1. Na3Tl3MnBr8 (space group R-3m): r²SCAN+U+rVV10 energy separation to the next valence band of the same spin 0.27 eV